Simulation summary

formula, space group, theory, result
monoclinic Pt₆CdAg₃, Pm, PBEsol, mean interatomic distance between silver and its 12 nearest neighbouring atoms 2.810 Å; mean interatomic distance between cadmium and its 12 nearest neighbouring atoms 2.809 Å
monoclinic Co₄AgRuAl₄, P2/m, PBEsol, mean interatomic distance between silver and its 12 nearest neighbouring atoms 2.713 Å; mean interatomic distance between ruthenium and its 12 nearest neighbouring atoms 2.684 Å
Pd6CuAg2Zn3, P-1, r2SCAN, mean interatomic distance between silver and its 12 nearest neighbouring atoms 2.782 Å